Computed values

| Formula | Symmetry | System | Theory | Remark | Result |
|---|---|---|---|---|---|
| cubic Si | Fd-3m, No. 227 | substitutional W on the Si site at the interstitial-type Frank partial dislocation, Burgers vector 1/3⟨111⟩, line along ⟨110⟩, fault plane (111), core structure: 5/7 ring, with every atom fourfold, one defect per 15.4 Å of line | HSE06 on r2SCAN geometries | the same calculation in r2SCAN missed its lab check | defect–dislocation binding energy for q = 0, positive for attraction 1.52 eV; defect–dislocation binding energy for q = -1, positive for attraction 1.88 eV |
| α-Al2O3 | R-3c, No. 167 | nearest-neighbor Ca_Al–Cl_O pair, charge +2, spin 1, about C1 symmetry, nucleus: Al with 6 O at 1.80 to 2.11 Å, 5.9 Å from the atom with the most spin | PBEsol on HSE06 geometries | the isotropic part lacks core polarization | isotropic component of the aluminum-27 hyperfine interaction -7.39 MHz; b(²⁷Al) = (A_∥ − A_iso)/2 0.09 MHz |
| reaction AlF* → Al* + F* on Al-terminated D023-ZrAl3(110) | - | - | optB88-vdW//rev-vdW-DF2 | the same calculation in rev-vdW-DF2 missed its lab check | energy barrier for the surface reaction from the adsorbed initial state 0.24 eV; transition-state energy relative to the gas-phase reactant -1.31 eV |
| a Ga vacancy near the interface of SiO2 on the polar faces of GaN | - | 5.9 Å into the GaN from interface 1, the Ga face, (0001), of GaN against SiO2, at a site bonded to 4 N | HSE06 | one site in one model; this method missed its lab check | isotropic part of the 14N hyperfine tensor at the atom with the largest spin, charge state -2 37.9 MHz |
| amorphous 3:2:1 indium-gallium-zinc oxide | - | O atom (bonded to 3 In and 1 Ga at 2.07 to 2.23 Å), defect-free, quenched sample 8 | HSE06 on r2SCAN geometries | such values missed their lab check; a learned potential made the glass; the sign means little, as η is near 1 | C_Q(¹⁷O) -2.30 MHz |
| amorphous GaZnO_x (Ga/Zn = 5/1) | - | O atom (bonded to 3 Ga; 3.20 Å from the defect) at an O vacancy holding one H (charge -1; as H on metal; the missing O was bonded to 2 Ga and 2 Zn; nearest metals Zn at 1.6 Å, Ga at 1.8 Å, Ga at 2.1 Å, Zn at 2.2 Å and Ga at 3.2 Å) | LAK on r2SCAN geometries | such values missed their lab check; a learned potential made the glass; metals trap two of the electrons | C_Q(¹⁷O) 5.29 MHz |
| 2D MoS2 monolayer with one top S in 16 removed | - | etch step COF2(g) → COF (near the surface, with no covalent bond to it) + F (on 3 Mo) (COF2 breaking its C-F bond), 1.40 nm² cell | HSE06-D3(BJ)//r2SCAN+rVV10 | its k-points omit Γ, so the gap may be too wide | calculated energy gap E_g of the thin slab with its surface states prior to the reaction 1.68 eV; vacuum-aligned HOMO level of the starting slab -6.28 eV; slab LUMO energy vs. vacuum before the reaction step -4.60 eV; calculated HOMO–LUMO gap of the thin slab with the reaction products adsorbed, including surface states 0.76 eV |
| bare InP(110) | - | etch step *PH2 + *PH → *P + PH3(g) (PH3 forming from PH2 and a neighbouring PH; once the site has reacted with 3 HBr), 1.47 nm² cell | HSE06-D3(BJ)//r2SCAN+rVV10 | not checked against measurements; a better way to the gas may need less; a higher saddle may lie on the way; other bonds change too; the initial surface may have a lower form; the reference surface relaxed to a lower form; the saddle covers only a later part of the step | largest cumulative energy rise from any state to a later one on the reaction and desorption pathway 1.94 eV |
| surface reaction Al(C2H5)Cl2_ads → Al(C2H5)Cl_ads + Cl_ads on RuAl(110), Al/Ru termination | - | - | RPBE//rev-vdW-DF2 | this method puts whole depositions too far uphill | energy change of the surface reaction, each species adsorbed on its own 0.16 eV |
| aqueous conversion of [Pb(C6H5O2)(H2O)2]⁺ (distorted seesaw, singlet, ligand bound by 1 phenolic O and 1 phenolic OH, protonated at coordinated phenolic O) to [Pb(C6H5O2)(H2O)3]⁺ (seesaw, singlet, ligand bound by 1 phenolic O, protonated at phenolic O) | - | balanced by liquid water; ligand, in any protonation state: catecholate | LC-ωPBE-D3(BJ)/SMD//B3LYP-D4 with no outer waters | not checked against measurements | standard ΔG at 25 °C 20.1 kJ/mol |
| monoclinic HfO2 | P21/c, No. 14 | nearest-neighbor C_O–Si_Hf pair, on the O site with 4 Hf neighbours at a mean 2.20 Å, net spin 0 μB at charge 0 and 1 μB at charge -1 | r2SCAN | it has rearranged away from the named sites; one charge is never the lowest (negative U); a lower electronic state was found; one vibration describes it poorly; the host also self-traps holes; from an extrapolated curve; such barriers missed their lab check, and real ones can be far lower | Marcus-theory energy barrier to hole capture, initial charge -1 0.00 eV |
| zinc-blende GaAs | F-43m | Si on As's site next to interstitial Li, charge 0, C3v symmetry | HSE06 at r2SCAN's lattice | - | Li–Si bond length at the defect (64-site supercell, single k-point) 2.422 angstrom; average distance between the defect Si and its 4 neighbouring Ga atoms in a supercell of 64 lattice sites sampled at a single k-point 2.408 angstrom |